First-principles data

We ran r2SCAN on the Ru_Si defect in zirconium(IV) silicate (ZrSiO4) [I41/amd] and found that its Bader charge of the Ru atom (defect charge +3) is 2.30 e, its Bader charge of the Ru atom (defect charge +2) is 2.18 e, its Bader charge of the Ru atom (defect charge -2) is 1.15 e, its Bader charge of the Ru atom (defect charge -3) is 0.81 e and its Bader charge of the Ru atom (defect charge -4) is 0.45 e.